First-principles data

compound & space group & system & functional & remark & result \\
\hline
Al$_2$Ca & No. 227 & interstitial Al, Al-Al dumbbell on Al's site, lowest such form found & PBEsol + dilute-defect thermodynamics with r2SCAN vibrations & not checked against measurements & log10 of the equilibrium defect concentration per lattice site at 400 °C in the stoichiometric crystal -19.9; log10 c$_{eq}$ (per lattice site) at 400 °C, Al-rich by 0.2 at.% -17.7; log10 c$_{eq}$ (per lattice site) at 400 °C, Ca-rich by 0.2 at.% -22.2 \\
PtAl & P213 & Pt vacancy & r2SCAN + dilute-defect thermodynamics with r2SCAN vibrations & this method missed its lab check on diffusion in compounds & log10 of the equilibrium defect concentration per lattice site at 400 °C in the stoichiometric crystal -11.0; log10 c$_{eq}$ (per lattice site) at 400 °C, Al-rich by 0.2 at.% -4.3; log10 c$_{eq}$ (per lattice site) at 400 °C, Pt-rich by 0.2 at.% -15.3 \\
PdAl & No. 198 & Pd vacancy & r2SCAN + dilute-defect thermodynamics with r2SCAN vibrations & this method missed its lab check on diffusion in compounds & log10 of the equilibrium defect concentration per lattice site at 400 °C in the stoichiometric crystal -11.7; log10 c$_{eq}$ (per lattice site) at 400 °C, Al-rich by 0.2 at.% -7.6; log10 c$_{eq}$ (per lattice site) at 400 °C, Pd-rich by 0.2 at.% -15.8 \\
TiSi$_2$ & No. 70 & interstitial Si, in an open site, not as a dumbbell, lowest such form found, with a the shortest axis and c the longest & RPBE + dilute-defect thermodynamics with r2SCAN vibrations & not checked against measurements & log10 of the equilibrium defect concentration per lattice site at 400 °C in the stoichiometric crystal -16.5; log10 c$_{eq}$ (per lattice site) at 400 °C, Si-rich by 0.2 at.% -11.4; log10 c$_{eq}$ (per lattice site) at 400 °C, Ti-rich by 0.2 at.% -20.8 \\
RuSi & Pm-3m & interstitial Si, Si-Si dumbbell on Si's site, oriented about ⟨02-1⟩ & PBEsol + dilute-defect thermodynamics with r2SCAN vibrations & not checked against measurements & log10 of the equilibrium defect concentration per lattice site at 400 °C in the stoichiometric crystal -45.5; log10 c$_{eq}$ (per lattice site) at 400 °C, Ru-rich by 0.2 at.% -48.7; log10 c$_{eq}$ (per lattice site) at 400 °C, Si-rich by 0.2 at.% -42.2 \\
Rh$_2$Si & No. 62 & interstitial Rh, Rh-Rh dumbbell on Rh's site, oriented about ⟨010⟩ & RPBE + dilute-defect thermodynamics with r2SCAN vibrations & not checked against measurements & log10 of the equilibrium defect concentration per lattice site at 400 °C in the stoichiometric crystal -25.6; log10 c$_{eq}$ (per lattice site) at 400 °C, Rh-rich by 0.2 at.% -23.2; log10 c$_{eq}$ (per lattice site) at 400 °C, Si-rich by 0.2 at.% -30.3 \\
W$_5$Si$_3$ & No. 140 & W vacancy, site of multiplicity 4 and symmetry -42m & r2SCAN + dilute-defect thermodynamics with r2SCAN vibrations & this method missed its lab check on diffusion in compounds & log10 of the equilibrium defect concentration per lattice site at 400 °C in the stoichiometric crystal -4.6; log10 c$_{eq}$ (per lattice site) at 400 °C, Si-rich by 0.2 at.% -2.3; log10 c$_{eq}$ (per lattice site) at 400 °C, W-rich by 0.2 at.% -5.5 \\
Al$_3$Ni & No. 62 & Ni on the Al site, site of multiplicity 8 and symmetry 1 & RPBE + dilute-defect thermodynamics with r2SCAN vibrations & not checked against measurements & log10 of the equilibrium defect concentration per lattice site at 400 °C in the stoichiometric crystal -6.8; log10 c$_{eq}$ (per lattice site) at 400 °C, Al-rich by 0.2 at.% -12.1; log10 c$_{eq}$ (per lattice site) at 400 °C, Ni-rich by 0.2 at.% -2.7 \\
PtAl2 & Fm-3m & Pt on Al's site & r2SCAN + dilute-defect thermodynamics with r2SCAN vibrations & not checked against measurements & log10 of the equilibrium defect concentration per lattice site at 400 °C in the stoichiometric crystal -19.3; log10 c$_{eq}$ (per lattice site) at 400 °C, Al-rich by 0.2 at.% -25.8; log10 c$_{eq}$ (per lattice site) at 400 °C, Pt-rich by 0.2 at.% -16.1 \\
NiAl & Pm-3m & Al on Ni's site paired with interstitial Ni, lowest such form found & RPBE + dilute-defect thermodynamics with r2SCAN vibrations & not checked against measurements & log10 of the equilibrium defect concentration per lattice site at 400 °C in the stoichiometric crystal -31.8; log10 c$_{eq}$ (per lattice site) at 400 °C, Al-rich by 0.2 at.% -29.3; log10 c$_{eq}$ (per lattice site) at 400 °C, Ni-rich by 0.2 at.% -33.1 \\
LaSi2 & I41/amd & Si on La's site & r2SCAN + dilute-defect thermodynamics with r2SCAN vibrations & not checked against measurements & log10 of the equilibrium defect concentration per lattice site at 400 °C in the stoichiometric crystal -9.3; log10 c$_{eq}$ (per lattice site) at 400 °C, La-rich by 0.2 at.% -20.1; log10 c$_{eq}$ (per lattice site) at 400 °C, Si-rich by 0.2 at.% -4.0 \\
ScSi & No. 63 & Sc vacancy & PBEsol + dilute-defect thermodynamics with r2SCAN vibrations & the same calculation in r2SCAN missed its lab check on diffusion in compounds & log10 of the equilibrium defect concentration per lattice site at 400 °C in the stoichiometric crystal -16.3; log10 c$_{eq}$ (per lattice site) at 400 °C, Sc-rich by 0.2 at.% -29.7; log10 c$_{eq}$ (per lattice site) at 400 °C, Si-rich by 0.2 at.% -8.8 \\
NiSi & No. 62 & Si vacancy & r2SCAN + dilute-defect thermodynamics with r2SCAN vibrations & this method missed its lab check on diffusion in compounds & log10 of the equilibrium defect concentration per lattice site at 400 °C in the stoichiometric crystal -10.9; log10 c$_{eq}$ (per lattice site) at 400 °C, Ni-rich by 0.2 at.% -5.5; log10 c$_{eq}$ (per lattice site) at 400 °C, Si-rich by 0.2 at.% -17.1 \\
W & No. 229 & interstitial W, W-W dumbbell on W's site, oriented about ⟨1-22⟩ & RPBE + dilute-defect thermodynamics with r2SCAN vibrations & not checked against measurements & log10 of the equilibrium defect site fraction at 400 °C (per lattice site) -68.6 \\
Ti5Si3 & P63/mcm & Ti on Si's site & r2SCAN + dilute-defect thermodynamics with r2SCAN vibrations & not checked against measurements; uses lower magnetic states in which it wasn't relaxed & log10 of the equilibrium defect concentration per lattice site at 400 °C in the stoichiometric crystal -11.9; log10 c$_{eq}$ (per lattice site) at 400 °C, Si-rich by 0.2 at.% -26.6; log10 c$_{eq}$ (per lattice site) at 400 °C, Ti-rich by 0.2 at.% -2.7 \\
AuAl & No. 11 & interstitial Au, in an open site, not as a dumbbell, lowest such form found, cell with β = 92° & RPBE + dilute-defect thermodynamics with r2SCAN vibrations & not checked against measurements & log10 of the equilibrium defect concentration per lattice site at 400 °C in the stoichiometric crystal -10.3; log10 c$_{eq}$ (per lattice site) at 400 °C, Al-rich by 0.2 at.% -11.5; log10 c$_{eq}$ (per lattice site) at 400 °C, Au-rich by 0.2 at.% -8.3 \\
Al$_3$Lu & No. 221 & interstitial Al, in an open site, not as a dumbbell, lowest such form found & RPBE + dilute-defect thermodynamics with r2SCAN vibrations & not checked against measurements & log10 of the equilibrium defect concentration per lattice site at 400 °C in the stoichiometric crystal -9.8; log10 c$_{eq}$ (per lattice site) at 400 °C, Al-rich by 0.2 at.% -8.0; log10 c$_{eq}$ (per lattice site) at 400 °C, Lu-rich by 0.2 at.% -12.1 \\
Hf$_2$Si & No. 140 & Hf_Si–Si_i complex, lowest such form found & r2SCAN + dilute-defect thermodynamics with r2SCAN vibrations & not checked against measurements & log10 of the equilibrium defect concentration per lattice site at 400 °C in the stoichiometric crystal -54.3; log10 c$_{eq}$ (per lattice site) at 400 °C, Hf-rich by 0.2 at.% -46.3; log10 c$_{eq}$ (per lattice site) at 400 °C, Si-rich by 0.2 at.% -59.9 \\
Al$_5$W & No. 182 & Al vacancy, site of multiplicity 6 and symmetry .2. & PBEsol + dilute-defect thermodynamics with r2SCAN vibrations & the same calculation in r2SCAN missed its lab check on diffusion in compounds & log10 of the equilibrium defect concentration per lattice site at 400 °C in the stoichiometric crystal -9.9; log10 c$_{eq}$ (per lattice site) at 400 °C, Al-rich by 0.2 at.% -11.2; log10 c$_{eq}$ (per lattice site) at 400 °C, W-rich by 0.2 at.% -8.6 \\
CaSi2 & R-3m & Si on Ca's site & RPBE + dilute-defect thermodynamics with r2SCAN vibrations & not checked against measurements & log10 of the equilibrium defect concentration per lattice site at 400 °C in the stoichiometric crystal -10.4; log10 c$_{eq}$ (per lattice site) at 400 °C, Ca-rich by 0.2 at.% -19.8; log10 c$_{eq}$ (per lattice site) at 400 °C, Si-rich by 0.2 at.% -5.7 \\
OsAl & Pm-3m & interstitial Os, in an open site, not as a dumbbell, lowest such form found & RPBE + dilute-defect thermodynamics with r2SCAN vibrations & not checked against measurements; uses lower magnetic states in which it wasn't relaxed & log10 of the equilibrium defect concentration per lattice site at 400 °C in the stoichiometric crystal -39.3; log10 c$_{eq}$ (per lattice site) at 400 °C, Al-rich by 0.2 at.% -41.3; log10 c$_{eq}$ (per lattice site) at 400 °C, Os-rich by 0.2 at.% -37.4 \\
Al$_2$Y & No. 227 & Y_Al–Al_i complex, lowest such form found & r2SCAN + dilute-defect thermodynamics with r2SCAN vibrations & not checked against measurements & log10 of the equilibrium defect concentration per lattice site at 400 °C in the stoichiometric crystal -33.4; log10 c$_{eq}$ (per lattice site) at 400 °C, Al-rich by 0.2 at.% -39.9; log10 c$_{eq}$ (per lattice site) at 400 °C, Y-rich by 0.2 at.% -26.3 \\
Al$_4$Ca & No. 139 & interstitial Ca, Ca-Ca dumbbell on Ca's site, oriented about ⟨001⟩ & r2SCAN + dilute-defect thermodynamics with r2SCAN vibrations & not checked against measurements & log10 of the equilibrium defect concentration per lattice site at 400 °C in the stoichiometric crystal -27.5; log10 c$_{eq}$ (per lattice site) at 400 °C, Al-rich by 0.2 at.% -30.9; log10 c$_{eq}$ (per lattice site) at 400 °C, Ca-rich by 0.2 at.% -14.5 \\
LuSi & No. 63 & Lu on the Si site & r2SCAN + dilute-defect thermodynamics with r2SCAN vibrations & not checked against measurements & log10 of the equilibrium defect concentration per lattice site at 400 °C in the stoichiometric crystal -32.4; log10 c$_{eq}$ (per lattice site) at 400 °C, Lu-rich by 0.2 at.% -7.0; log10 c$_{eq}$ (per lattice site) at 400 °C, Si-rich by 0.2 at.% -49.5 \\